First-principles data

1. fergusonite cerium niobate, point defect Cr_Nb, 1 out of 4: PBEsol density of states N(E) averaged over approximately EF ± 0.4 eV 1.359 states/eV per atom, spin polarization near the Fermi level 60.07 %, total magnetic moment per cell 5 Bohr magnetons
2. AuCu5Sn4 (P1), neutral Sn vacancy (site 2 of 4), 30-atom cell: PBEsol density of states N(E) averaged over approximately EF ± 0.4 eV 0.348 states/eV per atom